Simulation summary

Formula	Symmetry	System	Method	Remark	⁹¹Zr quadrupole coupling constant C<sub>Q</sub> [MHz]	Voronoi spin population of the atom [electrons]
baddeleyite (ZrO<sub>2</sub>)	-	Ge-on-Zr substitution adjacent to a Ti-on-Zr substitution, charge +1, spin 1/2, about C1 symmetry, nucleus: Zr with 7 O at 2.02 to 2.32 Å, 2.23 Å from the atom with the most spin	PBEsol on HSE06 geometries	a lower, rearranged state exists	-28.7	-0.005
HfZrO4	Pc	Ga on Hf's site next to N on O's site, polar orthorhombic phase, Hf and Zr in alternate (001) planes, charge +3, spin 1/2, on the O site with 1 Hf and 2 Zr at a mean 2.11 Å, about C1 symmetry, nucleus: Zr with 7 O at 2.03 to 2.36 Å, 3.31 Å from the atom with the most spin	r2SCAN on HSE06 geometries	-	-50.5	0.011